According to r2SCAN+rVV10, F4 O4 Ti3 (C2, #5) has a bulk modulus of 85 GPa. According to r2SCAN+rVV10, wurtzite ZnTe (P63mc) has a bulk modulus of 52 GPa. When ZnTe (F-43m) is measured, the bulk modulus is 52 GPa. According to PBE, Hf1 Ta2 V6 (Imma, #74) has a bulk modulus of 175 GPa. According to r2SCAN+rVV10, CsPbAs (P3m1) has a bulk modulus of 25 GPa.